[r2SCAN] Zr5GaGe2 [I4/mcm], on the lattice of Zr5GaSn2: density of electronic states g(E) within roughly 0.4 eV on either side of the Fermi level = 0.891 states/eV per atom
[PBEsol] In8B2AsPSb8 [C222]: density of electronic states g(E) within roughly 0.4 eV on either side of the Fermi level = 0.136 states/eV per atom